amorphous In-Zn-O with In:Zn = 1:2, O atom (neighbours Zn at 2.00 Å (which has 4 O), Zn at 2.05 Å (4 O), In at 2.20 Å (6 O), In at 2.22 Å (5 O)), quenched sample no. 7, free of defects
functional: r2SCAN ΔSCF
remark: not checked against measurements; a learned potential made the glass
core-level O 1s binding-energy shift (relative to its element's mean in the defect-free film): -0.23 eV

atomic F on the Si-terminated hexagonal MoSi2(10-11) surface, least strongly bound atom of the F adlayer (9.8 nm⁻², 7 per cell), lowest-energy site, other adatoms remaining on the surface
functional: rev-vdW-DF2
remark: metastable, as a structure with a displaced host atom lies lower
largest displacement of a host atom (in the cell, from all its F atoms together): 1.01 Å
strain energy of the host lattice (in the cell, from all its F atoms together): 2.67 eV